DFT (LDA) run on Mn2ZrTiO6 (R3), +0.75% biaxial strain in the (0001) plane finished: theoretical band gap = 0.99 eV
r²SCAN+rVV10 run on Rh2CoPtAl4 (P4/mmm) finished: theoretical band gap = 0.00 eV
DFT (LDA) run on BaZrTe3 (P63/mmc) finished: theoretical band gap = 0.00 eV
SCAN run on ZrPtNi2Si4 (Pm) finished: theoretical band gap = 0.00 eV
GW (G0W0@PBEsol) run on Zn2STe (P3m1) finished: theoretical band gap = 1.11 eV; vs experiment: ZnS0.5Te0.5 (alloy): band gap = 2.36 eV
DFT-r2SCAN run on GeSb2Te4 (R-3m), -1.5% uniaxial strain along [1-100] finished: theoretical band gap = 0.00 eV
DFT-PBE run on SrPbIr2O6 (Pmn21) finished: theoretical band gap = 0.00 eV
DFT-r2SCAN run on TiTa2Nb2Ru5 (P4/mmm), at 7.5 GPa finished: theoretical band gap = 0.00 eV